Simulation summary

YbIrF7 (P2_1)
functional: r2SCAN
electron mass (along b): 27 m_e

NaAgF6 (R-3)
functional: r2SCAN
electron mass (in the ab plane): 18 m_e
electron mass (along c): 33 m_e

Rb2PtP2 (Cmcm)
functional: r²SCAN+rVV10
electron mass (along a): 0.53 m_e
electron mass (along c): 1.5 m_e
electron mass (along b): 1.9 m_e

beryllium monosulfide (BeS) (P6_3mc)
functional: r2SCAN
electron mass (in the ab plane): 0.40 m_e
electron mass (along c): 1.7 m_e

Sr2CaAl2P4 (C2/m)
functional: r2SCAN
electron mass (along b): 0.15 m_e
electron mass (at 8° from the normal to the ab plane): 0.70 m_e
electron mass (at 8° from a): 1.3 m_e

LiAg2PS4 (I-42m)
functional: r2SCAN
electron mass (in the ab plane): 0.39 m_e
electron mass (along c): 0.42 m_e

Tl2SnIBrCl2 (I4mm)
functional: r²SCAN+rVV10
electron mass (in the ab plane): 0.24 m_e
electron mass (along c): 49 m_e

MgSn(AsO4)2 (C2/m)
functional: r2SCAN
electron mass (along b): 0.32 m_e
electron mass (at 9° from a): 0.43 m_e
electron mass (at 9° from the normal to the ab plane): 0.48 m_e